We ran RPA@r2SCAN on ZrTiGe2O8 (space group No. 82) and found that its mixing enthalpy with respect to I41/a ZrGeO4 and I41/a TiGeO4 is 16.98 meV per atom.